Computed values

Within MS2, neutral Zr on the W site (ZrW) in ZrTiW$_{2}$Si$_{8}$ (zirconium titanium tungsten silicide) (space group C222, no. 21) (calculated in a cell of 24 atoms) is found to have a N(E) within ~0.4 eV of E$_{F}$ of 0.303 states/eV per atom.
Within r2SCAN, the Ag-Zn compound Ag$_{2}$Zn$_{7}$ (space group P-31m, no. 162) is found to have a N(E) within ~0.4 eV of E$_{F}$ of 0.268 states/eV per atom.
Within HSE06, Sb substituting for Se (site 2 of 2) in a sheet of Mo4S5Se2Te (1 in 8) is found to have a calculated energy gap between occupied and unoccupied states of 0.610 eV, a net spin magnetic moment per cell of 1 μ_B and a largest atomic spin magnetic moment of 0.260 μ_B.
A 2D sheet of ZrTi$_{2}$SnSe$_{8}$ (zirconium titanium tin selenide) (space group P2/m, no. 10) (1L nanosheet) was studied in r2SCAN+D3(BJ), where its heat of formation equals -1.0 eV per atom.
Ge at the Al position (GeAl) in Ba$_{2}$CaAl$_{2}$As$_{4}$ (barium calcium aluminum arsenide) (space group P-1, no. 2) (on 1 of 8 sublattice sites) was studied in HSE06 (remark: doubtful), where its ΔE$_{sub}$ equals 1.8 eV.
Within HSE06, the Ca$_{2}$AsI(11-20) surface (space group R-3m, no. 166) (d$_{slab}$ = 6.5 Å) is found to have an avg. NN distance r$_{NN}$ of 2.944 Å, a slab thickness d between the centres of the outermost atoms of 4.414 Å and a shortest interatomic distance d$_{min}$ of 2.763 Å.
Cd$_{3}$ZnTe$_{2}$Se$_{2}$ (space group C2, no. 5) was studied in Stillinger-Weber (force field), where its polycrystalline shear wave velocity equals 2.111 km/s and its θ$_{D}$ from the mean sound velocity equals 227.3 K.
A neutral O interstitial ($\mathrm{O_{i}}$) in ordered WS$_{1.5}$Se$_{0.5}$ (space group Imm2, no. 44) (vs. pure elements, 24 atoms/cell) was studied in HSE06+D3(BJ) (remark: doubtful: it includes the strain energy of another functional's geometry), where its defect formation energy equals -0.1 eV.
Within HISS, a (100)-oriented surface of Nb-Cu-Al compound NbCuAl (space group I4mm, no. 107) (d$_{slab}$ = 4.3 Å) is found to have a WF of 4.0 eV.
La$_{2}$FeCoO$_{6}$ (lanthanum iron cobalt oxide) (space group R-3, no. 148) was studied in PBEsol0, where its calculated largest E$_{g}$ near the Fermi energy equals 3.660 eV, its calculated energy gap between occupied and unoccupied states equals 3.660 eV and its largest atomic spin magnetic moment equals 4.127 μ_B.
MgAl$_{2}$S$_{4}$ (magnesium thioaluminate) (space group I-42m, no. 121) was studied in r2SCAN, where its electron effective mass equals 0.44 mₑ.
Within r2SCAN, Sc$_{4}$AsBi$_{3}$ (space group Cmmm, no. 65) is found to have a cell volume per atom of 25 Å^3/atom.
Within r2SCAN, a neutral Cu vacancy in PtCu6 (space group R-3) (28-atom cell) is found to have a N(E) within ~0.4 eV of E$_{F}$ of 0.310 states/eV per atom.
Within HSE12s, Au at the Zn position (AuZn) (site 3 of 3) in Sr-Pd-Zn compound Sr$_{4}$PdZn$_{3}$ (space group Pmm2, no. 25) (on 1 of 12 sublattice sites) is found to have a N(E) within ~0.4 eV of E$_{F}$ of 0.595 states/eV per atom.
VWRu (space group P4/nmm) was studied in rev-vdW-DF2, where its N(E) within ~0.2 eV of E$_{F}$ equals 0.731 states/eV per atom.
Within r2SCAN, TiWMn4 (space group F-43m) is found to have a N(E) within ~0.4 eV of E$_{F}$ of 1.325 states/eV per atom.
A (11-20)-oriented surface of MoCo$_{3}$Si$_{5}$ (molybdenum cobalt silicide) (space group P3m1, no. 156) (d$_{slab}$ = 3.8 Å) was studied in r2SCAN+rVV10, where its WF equals 4.7 eV.
Within r2SCAN, a neutral vacant Y site (VY) in YSeF (yttrium fluoroselenide) (space group P4/nmm, no. 129) (vs. pure elements, 24 atoms/cell) is found to have a defect formation energy of 8.5 eV.
Within PET-OMat-S (machine-learned potential), Li$_{2}$Ba$_{2}$ZrS$_{5}$ (lithium barium zirconium sulfide) (space group C2/m, no. 12) (remark: without LO-TO splitting) is found to have a top zone-centre optical mode of 441 cm^-1.
A (100) film of MnCoSn4 (about 10 Å thick, with In for the outermost Sn) was studied in PBEsol, where its magnetization M equals 0.6 μB per atom.
Within HSE06, a (100)-oriented surface of Na$_{2}$MgSnSe$_{4}$ (sodium magnesium tin selenide) (space group I-4, no. 82) (d$_{slab}$ = 17.2 Å) is found to have a calculated electronic band gap of 2.6 eV.
A 2D sheet of HfZrSnS$_{6}$ (hafnium zirconium tin sulfide) (space group R3, no. 146) (1L nanosheet) was studied in r2SCAN+D3(BJ), where its valence band maximum below the vacuum level equals 7.0 eV.
Ce$_{2}$S$_{3}$O (space group Pn-3m, no. 224) was studied in r2SCAN (remark: doubtful: the cell and its end members may not have kept one structure), where its excess enthalpy over a mechanical mixture of Fm-3m CeO$_{2}$ and Fm-3m CeS$_{2}$ equals 319 meV atom⁻¹.
Within HSE12s, the (11-20) surface of KBiSSe (space group R3m) (4.2 Å film) is found to have a calculated electronic band gap of 2.9 eV.
TiNbGaC (titanium niobium gallium carbide) (space group P-6m2, no. 187) was studied in PBEsol, where its elastic stiffness c33 equals 287.5 GPa, its elastic stiffness c44 equals 131.6 GPa and its ν$_{VRH}$ equals 0.232.
Ga$_{2}$AlN$_{3}$ (gallium aluminum nitride) (space group C222$_{1}$, no. 20) was studied in MACE-MPA-0+D3(BJ) (machine-learned potential), where its cell volume per atom equals 11 Å^3/atom.
Mo at the Al position (MoAl) in B2 ruthenium aluminide (on 1 of 16 sublattice sites) was studied in LAK (remark: doubtful: it includes the strain energy of another functional's geometry), where its ΔE$_{sub}$ equals 0.5 eV.
Sc at the Ti position (ScTi) in Ti-Ni-Zn-Al compound TiNi$_{2}$ZnAl$_{4}$ (space group I4/mmm, no. 139) (on 1 of 4 sublattice sites) was studied in SevenNet-l3i5 (machine-learned potential), where its ΔE$_{sub}$ equals -0.2 eV.
Ir at the Pt position (IrPt) in RhPtSi (rhodium platinum silicide) (space group F-43m, no. 216) (on 1 of 8 sublattice sites) was studied in r2SCAN, where its unit-cell edge length a equals 5.616 Å, its mean dopant-site bond length (CN = 4) equals 2.388 Å and its ΔV/V (per-atom volumes) equals -0.211 %.
CaLaIr$_{4}$P$_{4}$ (calcium lanthanum iridium phosphide) (space group P4/mmm, no. 123) was studied in r2SCAN, where its N(E) within ~0.4 eV of E$_{F}$ equals 0.457 states/eV per atom.
Within r2SCAN, Si at the Sb position (SiSb) in Ba$_{2}$NiSbO$_{6}$ (space group Fm-3m, no. 225) (on 1 of 4 sublattice sites) (remark: doubtful) is found to have a ΔE$_{sub}$ of -1.0 eV.
Within PBEsol, a (100)-oriented surface of Rh-Co-Ni compound RhCo$_{5}$Ni$_{2}$ (space group Pmmn, no. 59) (d$_{slab}$ = 10.1 Å) is found to have a N(E) within ~0.2 eV of E$_{F}$ of 0.982 states/eV per atom, a spin polarisation of the electronic states near the Fermi level of -59.86 % and a largest atomic spin magnetic moment of 1.870 μ_B.